crystal & space group & functional & surface energy per unit area [J m-2] \\
\hline
PdPr2Zn16 (11-20) & R3m, no. 160 & r²SCAN & 1.25 \\
Al31Os (221) & Pm-3m, no. 221 & r²SCAN & 1.09 \\